Compound & Space group & Case & Theory & Result \\
\hline
YSc₄InN₆ & P3m1, No. 156 & neutral indium-on-scandium antisite (site 1 of 4), 36-atom cell & DFT (r2SCAN) & calculated widest gap in the density of states around EF 0.899 eV; calculated HOMO-LUMO energy gap ΔEHL 0.899 eV \\
WMo₂S₃Te₃ & Cm, No. 8 & 2D sheet, 1 layer & HISS & CBM effective mass 0.50 m₀ \\